First-principles data

Crystal & Space group & Theory & Remark & Calculated band gap [eV] \\
\hline
rubidium holmium oxide (Rb$_{5}$HoO$_{4}$) & Pmmn, No. 59 & HSE & 4f levels left out & 3.13 \\